Computed values

At the ωB97X-D3(BJ) level, the addition reaction MoO2I2 + NH3 → Mo(NH2O)(OH)I2 in the gas phase shows a H-N distance (broken bond, in the product) of 3.88 Å, a H-N Mayer bond order (broken bond, in the product) of 0.00, a H-O distance (new bond in the product) of 0.97 Å, a H-O Mayer bond order (new bond in the product) of 0.93, a N-O distance (new bond in the product) of 1.41 Å and a N-O Mayer bond order (new bond in the product) of 0.95.
According to transition-state theory on ωB97M(2)//PBE0-D3(BJ), the gas-phase reaction SnMe3(NHEt) → SnMe3(NH2) + C2H4 (remark: not checked against measurements) has a log10 of the high-pressure rate constant in s⁻¹ (200 °C) of -15.6, a log10 of the high-pressure rate constant in s⁻¹ (300 °C) of -10.6 and a log10 of the high-pressure rate constant in s⁻¹ (400 °C) of -7.1.
At the HISS level, interstitial-type H defect near the boundary of non-crystalline HfO2 on non-crystalline In2O3 (site in a-In2O3 at 2.1 Å from interface no. 2, bound to 1 O in the +1 state and to 1 In in the -1 state, Fermi energy at the a-In2O3 valence band edge, vs. H2 molecules) (remark: one site in one model; not checked against measurements) shows a formation energy (charge +1) of -3.95 eV.
At the HSE06-D3(BJ)//r2SCAN+rVV10 level, the reaction Hf* + Hhfac(g) → Hf(hfac)* + H* (on O) at a top Hf atom (originally bonded to 5 O) on bare amorphous HfO2 (1.19 nm² cell) (remark: not checked against measurements; one patch of a glass that a learned potential made) shows a reaction energy of the ligand's uptake of -3.37 eV.
According to harmonic transition-state theory on r2SCAN+rVV10//rev-vdW-DF2, the decomposition of surface-bound NH2N to surface-bound NH2 and nitrogen adatom on Ru(0001) (remark: the same calculation in rev-vdW-DF2 missed its lab check on barriers) has a log10 of the forward rate constant in s⁻¹ (200 °C) of 7.9, a log10 of the forward rate constant in s⁻¹ (300 °C) of 8.8, a log10 of the forward rate constant in s⁻¹ (400 °C) of 9.5 and a log10 of the backward rate constant in s⁻¹ (300 °C, per site at unit coverages) of -6.5.
According to r2SCAN+rVV10, the etch step H2O2(g) → H2O (near the surface, with no covalent bond to it) + O (on the site's own Si and its neighbour Si), with the surface's Si-Si (the named bond) parted (the first reaction of H2O2 near the Si-Si dimer bond of (*Si)2(*SiH)Si(OH)) on Si(100)-(2×1), with one H on each dimer atom (1.18 nm² cell) (remark: not checked against measurements) has an adsorption energy before reaction (negative if bound) of -0.42 eV and a reaction energy (from the separated reactants to the product) of -5.80 eV.
According to harmonic transition-state theory on RPBE//rev-vdW-DF2, MoO(OH)I2* → MoOI2* + OH* on Mo(321) (remark: a bond is so stretched that an adsorbate may be little more than its pieces; the barrier may be far too high, as the path may not begin at the reactant's lowest pose) has a log10 of the forward rate constant in s⁻¹ (200 °C) of 10.0, a log10 of the forward rate constant in s⁻¹ (300 °C) of 10.5, a log10 of the forward rate constant in s⁻¹ (400 °C) of 10.9 and a log10 of the backward rate constant in s⁻¹ (300 °C, per site at unit coverages) of 3.7.
At the HSE level, interstitial Li in beta-Ga2O3 (space group C2/m) (in the lowest form on its migration path) (remark: not checked against measurements) shows a relaxation volume (charge +1, Fermi level at the valence band top) of 5.6 Å³ and a relaxation volume (charge +1, Fermi level at the conduction band bottom) of 13.0 Å³.
At the r2SCAN with HSE06 band edges level, a N_i center in anatase TiO2 (space group I41/amd) (Δμi = 0 for all elements, relative to the elemental phases) (remark: a lower state may be missing; not checked against measurements) shows a formation energy with Fermi level in mid gap of 2.79 eV and a most stable charge with Fermi level in mid gap of 3 e.
According to PBE0-D3(BJ)//ωB97X-D3(BJ), dissociative electron attachment to gas-phase BCl producing B⁻ and Cl (remark: not checked against measurements) has a thermochemical threshold energy at 0 K of 4.78 eV.
At the transition-state theory on RPBE//r2SCAN+rVV10 level, the etch step (*O)3Si(OH) + HF(g) → (*O)3SiF + H2O(g) (HF replacing OH) on α-cristobalite SiO2(101) with 4.9 single silanols per nm² (1.63 nm² cell) (remark: r2SCAN+rVV10 missed its lab check on barriers) shows a log10 of the rate of crossing the barrier in s⁻¹ (from the gas at 1 Torr, per free site, 25 °C) of -12.6, a log10 of the rate of crossing the barrier in s⁻¹ (from the gas at 1 Torr, per free site, 250 °C) of -6.2, a log10 of the rate of crossing the barrier in s⁻¹ (from the gas at 1 Torr, per free site, 600 °C) of -2.8, a log10 of the rate constant of crossing the barrier in s⁻¹ (from the adsorbed state, 25 °C) of -8.2, a log10 of the rate constant of crossing the barrier in s⁻¹ (from the adsorbed state, 250 °C) of 0.7 and a log10 of the rate constant of crossing the barrier in s⁻¹ (from the adsorbed state, 600 °C) of 5.4.
According to r²SCAN, a F_i center in zincblende BAs has a Bader charge of the F atom (defect charge +1) of -0.85 e, a Bader charge of the F atom (defect charge 0) of -0.88 e and a Bader charge of the F atom (defect charge -1) of -0.84 e.
At the ωB97M-V//ωB97X-D3(BJ) level, formation of the O⁺ fragment ion from gaseous Ge(O)H2⁺ by neutral loss of GeH2 (remark: not checked against measurements; the ion is at best metastable) shows a dissociation energy at 0 K of 8.46 eV.
According to PBEsol on r2SCAN geometries, one Sb interstitial in porous carbon-doped oxide (SiCOH) with a methyl-to-Si ratio of 2/3 (net charge +1, Fermi energy at midgap, cell average over ground-state sites) (remark: not checked against measurements; the glass is a bond-switching model) has a solution energy (against bulk Sb) of 2.82 eV and a solution energy (against a free Sb atom) of -0.28 eV.
According to ωB97M-V//ωB97X-D3(BJ), gaseous Sn(tBu) (name: (tert-butyl)tin) has a Sn 5p share of the extra electron's orbital in the relaxed anion of 98 % and a root-mean-square radius of the extra electron's orbital in the relaxed anion of 2.2 Å.
At the r2SCAN+rVV10 with PBEsol's Born charges and ε∞ level, Zr-substituted perovskite SrTiO3 (7 Zr on Ti sites per 8 formula units) (constant-strain, single-domain values at 0 K for one stress-free quasirandom P-1 structure, pseudocubic axes ordered a ≤ b ≤ c) (remark: not checked against measurements; omits the quantum motion that keeps real SrTiO3 non-polar) shows a permittivity between fields of ±1 MV/cm (along b) of 60.1, a polarization induced by 1 MV/cm (along b) of 5.24 μC/cm² and an energy density stored at 1 MV/cm (along b) of 2.45 J/cm³.
According to r2SCAN+rVV10, R3c-LiTaO3, 180° wall on (10-10) (the X wall) has a wall width 2ξ of a tanh profile of 2.1 Å.
According to r²SCAN, monolayer GeS (SnS type) (at +4% biaxial strain, in a form with the cell's two metals shifted opposite ways, on the polar form's lattice) (remark: not checked against measurements) has an energy relative to the polar form of 216.98 meV per 4-atom cell.
According to transition-state theory on optB88-vdW//r2SCAN+rVV10, H2 adsorbed on a full inhibitor layer of methanesulfonic acid (bound by MeSO3H + NH2* → CH3SO3* + NH3; 3.4 per nm²) on a-Si3N4 with 4.3 NH2/nm² and 4.3 NH/nm² (surface cell area 1.16 nm²) (remark: r2SCAN+rVV10 missed its lab check on layers' densities and losses; one patch of a glass that a learned potential made; the slab has a lower form) has a Arrhenius activation energy of molecular desorption (250 °C) of 0.00 eV, a log10 of the rate constant of molecular desorption in s⁻¹ (150 °C) of 12.6, a log10 of the rate constant of molecular desorption in s⁻¹ (250 °C) of 12.6, a log10 of the rate constant of molecular desorption in s⁻¹ (350 °C) of 12.6 and a log10 of the rate constant of molecular desorption in s⁻¹ (450 °C) of 12.5.
At the r²SCAN level, the metal with the most spin at an O vacancy (charge +1) in non-crystalline In-Zn oxide of metal composition In:Zn = 1:1 (remark: not checked against measurements; a learned potential made the glass; this method's Ga and In couplings were 30 to 70% too small in two measured radicals; the isotropic part lacks core polarization; such forms are almost never the stable ones; most sites may ionize in a larger cell) shows an isotropic ¹¹⁵In hyperfine coupling (mean over 14 sites where that is In) of 2711 MHz, an isotropic ¹¹⁵In hyperfine coupling (lowest of 14 sites where that is In) of 1113 MHz, an isotropic ¹¹⁵In hyperfine coupling (highest of 14 sites where that is In) of 4940 MHz, a scatter (1σ) of the isotropic ¹¹⁵In hyperfine coupling (over 14 sites where that is In) of 1177 MHz, an isotropic ¹¹⁵In hyperfine coupling (mean over the 10 sites where it's bonded to 4 O) of 2931 MHz and an isotropic ¹¹⁵In hyperfine coupling (mean over the 3 sites where it's bonded to 5 O) of 2235 MHz.
At the r²SCAN level, boron atom occupying an interstitial hole at the Σ3 (112)[1-10] symmetric tilt CSL boundary in CsCl-structure RuAl (lowest-energy site, one solute atom per 0.87 nm²) (remark: the host has moments that may be an artifact) shows a shortest B-Ru distance from the solute of 1.97 Å, a shortest B-Al distance from the solute of 2.07 Å, a Bader charge of the B solute of -0.86 e and a Voronoi volume of the B solute of 8.5 Å³.
At the ωB97X-D3(BJ) level, the complex of MoH(O)2I with SiI(CH3)3 formed when MoO2I2 and SiH(CH3)3 exchange ligands in the gas phase (singlet state) shows an entropy at 298 K and 1 bar relative to the separated reactants of -147.7 J/(mol K) and a total Hirshfeld charge on the first reactant's atoms of -0.13 e.
At the rev-vdW-DF2 level, an ordered monolayer of the alkyne C20H38 (R-C≡CH → RCC* + ½ H2, R = octadecyl) on pristine W(110) (remark: not checked against measurements; a small difference, which magnifies errors) shows a reaction energy per added molecule (on going from 3.54 to 4.04 per nm², negative if favourable) of -3.4 eV and a reaction energy per added molecule (on going from 4.04 to 4.72 per nm², negative if favourable) of -5.8 eV.
According to transition-state theory on r2SCAN+rVV10, the reaction O-H* + Ru(EtCp)2 → O-Ru(EtCp)* + EtCpH (Ru(EtCp)2 = bis(ethylcyclopentadienyl)ruthenium) at a full inhibitor layer of acetylacetone (enol) (bound by Hacac + OH* → C5H7O2* + H2O; 2.8 per nm²) on OH-covered wurtzite CoO(0001) (5.7 bridging OH/nm²) as a model for the native oxide on Co (in-plane cell area 1.40 nm², pressure of the gas 10 Pa) (remark: not checked against measurements; a higher saddle may lie on the way; an unconfirmed saddle; other bonds change too; with estimated vibrations) has a log10 of the prefactor of the reaction from the adsorbed state in s⁻¹ (250 °C) of 13.3 and a log10 of the rate constant of the reaction from the adsorbed state in s⁻¹ (250 °C) of -26.3.